At the DFT-PBEsol level, Ru2IrNi2Al5 [P4mm] (-3% uniaxial strain along [100]) shows a density of electronic states g(E) within roughly 0.2 eV on either side of the Fermi level of 0.448 states/eV per atom, an energy difference ΔE with respect to the unstrained lattice of 8.131 meV atom⁻¹ and a σ (uniaxial, tension positive) of -7.138 GPa.
At the PBEsol+SOC level, Ag2Au [Cmcm] shows a density of electronic states g(E) within roughly 0.2 eV on either side of the Fermi level of 0.294 states/eV per atom.
According to DFT-HSE06, V2SSeTe2 [R3m] (in the unit cell of Zr2SSeTe2) has a density of electronic states g(E) within roughly 0.2 eV on either side of the Fermi level of 0.425 states/eV per atom, a spin polarisation in the vicinity of the Fermi level of 58.55 % and a largest local spin magnetic moment μ_spin of 1.997 μB.
According to LDA+SOC, MnPt5 [Cmmm] has a density of electronic states g(E) within roughly 0.2 eV on either side of the Fermi level of 1.108 states/eV per atom, a largest local spin magnetic moment μ_spin of 3.524 μB and a maximum absolute site-resolved orbital moment m_orb of 0.041 μB.
At the DFT-PBEsol level, InTeS [Cmcm] (pressure: 3 GPa) (remark: doubtful: the k-mesh, or the interpolation on it, may be too coarse) shows a density of electronic states g(E) within roughly 0.2 eV on either side of the Fermi level of 0.203 states/eV per atom.
According to optPBE-vdW, TiMo2Si2C5 [R3m] ((0001)-plane biaxial strain: +2%) has a density of electronic states g(E) within roughly 0.2 eV on either side of the Fermi level of 0.429 states/eV per atom, an energy difference ΔE with respect to the unstrained lattice of 9.839 meV atom⁻¹ and a mean in-plane normal stress in the tension-positive convention of 6.476 GPa.
At the vdW-DF-C09 level, LiBa2NbO6 [Fm-3m] (remark: doubtful: a missing or small moment may come from starting with too little spin, or none) shows a density of electronic states g(E) within roughly 0.2 eV on either side of the Fermi level of 1.247 states/eV per atom.
At the DFT-PBEsol level, Sr2ZnAgP2 [P-6m2] shows a density of electronic states g(E) within roughly 0.2 eV on either side of the Fermi level of 0.557 states/eV per atom, a G_VRH of 29.27 GPa, an E_Hill of 75.30 GPa, a C11 of 110.6 GPa, a C12 of 53.56 GPa and a C13 of 37.59 GPa.
At the MS-PBEl level, CoNiCuAl3 [P3m1] (biaxially strained by +1.6% in the (11-20) plane, cell otherwise fixed) shows a density of electronic states g(E) within roughly 0.2 eV on either side of the Fermi level of 0.417 states/eV per atom.
At the HISS level, VNb [Cmmm] shows a density of electronic states g(E) within roughly 0.2 eV on either side of the Fermi level of 0.991 states/eV per atom and a mean carrier speed at the Fermi energy of 5.240 10⁵ m/s.
At the LDA (VWN) level, TaNiRhZn [I-4m2] shows a density of electronic states g(E) within roughly 0.2 eV on either side of the Fermi level of 0.591 states/eV per atom and a mean carrier speed at the Fermi energy of 1.723 10⁵ m/s.
According to r²SCAN+SOC, Heusler ScPd2Sn [Fm-3m] has a density of electronic states g(E) within roughly 0.2 eV on either side of the Fermi level of 0.447 states/eV per atom and a mean carrier speed at the Fermi energy of 5.256 10⁵ m/s.
According to SOGGA, Ce2O2Te [P-3m1] has a density of electronic states g(E) within roughly 0.2 eV on either side of the Fermi level of 2.264 states/eV per atom, a spin polarisation in the vicinity of the Fermi level of 86.37 % and a largest local spin magnetic moment μ_spin of 0.838 μB.
At the DFT-HSE06 level, NbGa [Cmmm] shows a density of electronic states g(E) within roughly 0.2 eV on either side of the Fermi level of 0.359 states/eV per atom and a mean carrier speed at the Fermi energy of 6.475 10⁵ m/s.
At the rSCAN level, NaAlSi [P-6m2] shows a density of electronic states g(E) within roughly 0.2 eV on either side of the Fermi level of 0.199 states/eV per atom and a mean carrier speed at the Fermi energy of 4.581 10⁵ m/s.
At the DFT (LDA) level, CaIrP [P-6m2] shows a density of electronic states g(E) within roughly 0.2 eV on either side of the Fermi level of 0.636 states/eV per atom and a mean carrier speed at the Fermi energy of 5.135 10⁵ m/s.